First-principles data

When ScAgI$_4$ (I$\bar{4}$) (under 3 GPa) is calculated with DFT (PBEsol), the lowest optical phonon frequency at Γ (imaginary shown as negative) is 32.87 cm-1, the average ε$_∞$ is 5.934, the n$_∞$ (orientational average) is 2.436 and the n$_e$ − n$_o$ is -0.041.